First-principles data

- Cu replacing Al at the coincidence heterointerface of RuAl(110) and the N-terminated (111) face of TiN, Γ = 1/1.64 atoms/nm², 13:21 interface supercell, twisted by 11.3°, TiN lattice strained 1.7% and -1.2%: DFT (PBEsol) (remark: the same calculation in r2SCAN missed its lab check; an idealized interface, with no sites tried inside the TiN) Rice-Wang change in the work of separation per solute atom (negative if embrittling) (solute on the TiN fracture surface) 0.91 eV
- Nb at the Mo(110)/TaN(0001) coincidence interface with N-terminated WC-type TaN, Γ = 1/1.05 atoms/nm², 15:14 interface supercell, twisted by 0.4°, TaN lattice strained 1.4% and -0.7%: RPBE (remark: the same calculation in r2SCAN missed its lab check; an idealized interface, with no sites tried inside the TaN; the fracture surfaces are metastable) Rice-Wang change in the work of separation per solute atom (negative if embrittling) (solute on the TaN fracture surface) -1.50 eV
- Mo_Al at the Σ3 (111)[1-10] STGB in CsCl-type IrAl, Γ = 1/0.62 atoms/nm²: RPBE (remark: not checked against measurements; the fracture surfaces are metastable) Rice-Wang change in the work of separation per solute atom (negative if embrittling) (solute at its most stable site on either fracture surface) 0.35 eV
- sigma-9 (114)[1-10] symmetric tilt grain boundary in bcc Mo containing V, Γ = 1/0.84 atoms/nm²: RPBE (remark: only its sign in r2SCAN was checked against measurements) Rice-Wang change in the work of separation per solute atom (negative if embrittling) (solute at its most stable site on either fracture surface) 0.07 eV
- Mn on a Si site at the Σ5 (310)[001] symmetric tilt grain boundary of CaF2-type CoSi2, Γ = 1/0.89 atoms/nm²: RPBE (remark: not checked against measurements; the fracture surfaces are metastable; the host has moments that may be an artifact) Rice-Wang change in the work of separation per solute atom (negative if embrittling) (solute at its most stable site on either fracture surface) -1.07 eV
- Pd substitutional for Al at the θ-CuAl2 (211) twin boundary, Γ = 1/0.74 atoms/nm²: DFT (r2SCAN) (remark: not checked against measurements) Rice-Wang change in the work of separation per solute atom (negative if embrittling) (solute at its most stable site on either fracture surface) -0.02 eV, change in the work of separation per area (solute at its most stable site on either fracture surface) 0.00 J/m², free-surface segregation energy from a substitutional site in bulk CuAl2 (negative if bound) (solute at its most stable site on either fracture surface) -0.72 eV
- fluorine solute at the Σ11[1-10](332) symmetrical tilt grain boundary in face-centered cubic copper, Γ = 1/1.20 atoms/nm²: DFT (r2SCAN) (remark: only its sign was checked against measurements) Rice-Wang change in the work of separation per solute atom (negative if embrittling) (solute at its most stable site on either fracture surface) -1.92 eV, change in the work of separation per area (solute at its most stable site on either fracture surface) -0.26 J/m²
- Al-site W at the coincidence interface of NiAl(110) on O-terminated α-quartz SiO2(0001), Γ = 1/1.74 atoms/nm², 15:8 interface supercell, twisted by 30°, SiO2 lattice strained 2.9% and 0.8%: RPBE (remark: the same calculation in r2SCAN missed its lab check; an idealized interface, with no sites tried inside the SiO2; the partner has distorted; the conductor would break within itself first; the fracture surfaces are metastable; the bare oxygen-rich face may have a lower form) Rice-Wang change in the work of separation per solute atom (negative if embrittling) (solute on the NiAl fracture surface) 0.22 eV
- interstitial C at the metastable form of the coincidence interface of Si-terminated NiSi2(111) with N-terminated TiN(111), Γ = 1/0.88 atoms/nm², 7:12 interface supercell, twisted by 10.9°, TiN lattice strained -2.8% and -2.8%: RPBE (remark: the same calculation in r2SCAN missed its lab check; an idealized interface, with no sites tried inside the TiN; the clean interface may be only metastable; the fracture surfaces are metastable; the conductor would break within itself first) Rice-Wang change in the work of separation per solute atom (negative if embrittling) (solute on the NiSi2 fracture surface) 0.17 eV
- scandium segregated at the Cu(111)∥Ru(0001) coincidence interface, solute coverage 1 atom per 0.72 nm², 13:12 coincidence cell, 16.1° rotation, Ru strained -2.7% and -2.7%: DFT (PBEsol) (remark: the same calculation in r2SCAN missed its lab check; an idealized interface, with no sites tried inside the Ru; the conductor would break within itself first) Rice-Wang change in the work of separation per solute atom (negative if embrittling) (solute on the Ru fracture surface) -0.38 eV
- P-for-Al substitution at the CSL interface of RuAl(110) and WC-type TaN(0001) (Ta-terminated), Γ = 1/1.51 atoms/nm², 6:10 interface supercell, twisted by 24.7°, TaN lattice strained 1.6% and -0.5%: DFT (r2SCAN) (remark: this method missed its lab check; an idealized interface, with no sites tried inside the TaN; the host has moments that may be an artifact; may not be fully relaxed; the conductor would break within itself first) Rice-Wang change in the work of separation per solute atom (negative if embrittling) (solute on the TaN fracture surface) 1.35 eV, change in the work of separation per area (solute on the TaN fracture surface) 0.14 J/m²
- Ru at the Σ9 (114)[1-10] symmetric tilt grain boundary in fcc Rh, one solute atom per 1.23 nm²: DFT (PBEsol) (remark: only its sign in r2SCAN was checked against measurements; the fracture surfaces are metastable) Rice-Wang change in the work of separation per solute atom (negative if embrittling) (solute at its most stable site on either fracture surface) -0.05 eV